Mg2BaSeS2 [Immm] by optB86b-vdW (remark: doubtful: it includes the strain energy of another functional's geometry) => formation energy referenced to the Immm phases of BaMg2S3 and BaMg2Se3 -9.217 meV per atom